Simulation summary

## intermetallic AgCuAl$_2$ (Cmme, No. 67)
PBEsol results
average DOS within approximately ±0.2 eV of the Fermi level: 0.296 states/eV per atom

## intermetallic Mn$_3$Pt (P6$_3$/mmc, No. 194)
HSE06 results
remark: doubtful: a missing or small moment may come from starting with too little spin, or none
average DOS within approximately ±0.2 eV of the Fermi level: 0.375 states/eV per atom

## intermetallic ZrPd$_3$ (I4/mmm, No. 139)
AM05 results
average DOS within approximately ±0.2 eV of the Fermi level: 0.388 states/eV per atom
avg. Fermi velocity v$_F$: 4.746 10⁵ m/s

## tetragonal rutile vanadium dioxide
LAK results
average DOS within approximately ±0.2 eV of the Fermi level: 0.430 states/eV per atom
spin polarisation in the vicinity of the Fermi level: 100 %
largest on-site spin moment: 1.122 Bohr magnetons

## intermetallic V$_{10}$CuAg (C2/m, No. 12)
HSE06 results
mean atomic volume: 13 Å^3/atom

## zinc cadmium selenide ZnCd$_4$Se$_5$ (R3m, No. 160)
PET-MAD-S 1.6 (machine-learned potential) results
bulk modulus: 50 GPa

## As$_4$Se$_3$Te$_3$ (Cm, No. 8)
PBEsol+D3(BJ) results
remark: doubtful: the gap is so narrow that the bands may be inverted
hole conductivity effective mass (directional harmonic mean): 0.296 m₀

## Na2HOCl (P21/m)
HSE06 results
remark: doubtful: it includes the strain energy of another functional's geometry
E$_f$: -1.6 eV/atom

## copper indium gallium oxide Cu$_4$In$_3$GaO$_8$ (P$\bar{3}$m1, No. 164)
PBEsol results
remark: doubtful
hole conductivity effective mass (directional harmonic mean): 2.758 m₀

## Al2NP (Pmc21)
LDA results
theoretical direct band gap: 0.659 eV

## intermetallic Hf$_3$ZrPd$_2$ (P4mm, No. 99)
PBEsol+DMFT results
highest long-lived on-site d-electron moment in the paramagnetic (PM) phase: 0.031 Bohr magnetons
largest instantaneous d-electron local moment: 0.810 Bohr magnetons
quasiparticle mass enhancement: 1.008

## intermetallic TaTiPd$_2$ (P4mm, No. 99)
RPA@r2SCAN results
E$_f$: -0.5 eV/atom